Computed values

compound  space group  method  result
V2IrPt8  C2/m  DFT (r2SCAN)  ηQ(V) 0.32; electric field gradient (EFG) Vzz at iridium nuclei 3.44 ×10²¹ V/m²; ηQ(Ir) 0.14
GaPd2Pt6  P4_2/mnm, #136  DFT (r2SCAN)  ηQ(Pd) 0.55
IrMgRh2  Cmmm, #65  DFT (r2SCAN)  ηQ(Rh) 0.67
CaIrNiSi2  I-4m2, #119  DFT (r2SCAN)  ηQ(Si) 0.19
In2IrPt2SnY3  Amm2, #38  DFT (r2SCAN)  ηQ(Sn) 0.18
IrNi2Zr  P4/mmm, #123  DFT (r2SCAN)  ηQ(Ni) 0.08
Fe2NiPt3  Cmmm  DFT (r2SCAN)  ηQ(Fe) 0.54
HfZr2RhAu2Al3  Amm2  DFT (r2SCAN)  ηQ(Hf) 0.56
KHgRhF6  Imma  DFT (r2SCAN)  ηQ(K) 0.27; electric field gradient (EFG) Vzz at mercury nuclei 27.7 ×10²¹ V/m²; ηQ(Hg) 0.39
Ba4Zn2Ga  R-3m  DFT (r2SCAN)  ηQ(Zn) 0.00; ηQ(Ga) 0.00
Na2OSb2Ti2  I4/mmm, #139  DFT (r2SCAN)  ηQ(Sb) 0.53
Ca2Rh3Au  R-3m  DFT (r2SCAN)  ηQ(Rh) 0.72